DFT results

With r2SCAN with HSE06 band edges, we obtain for Al substituting for Si (AlSi) in SrY2Si3O10 (P-1) (site 2i at 0.17 0.86 0.33, in the growth that favours it most) (remark: further charges may be stable) a ΔHf (EF = E_VBM + Eg/2) of -0.18 eV. Calculations on CdIn2GeAs4 (I-42m) with r2SCAN+rVV10 with HSE06 band edges yield a p-type Fermi-level pinning energy relative to the valence band maximum of 0.12 eV and an n-type doping limit below the CBM of -0.31 eV.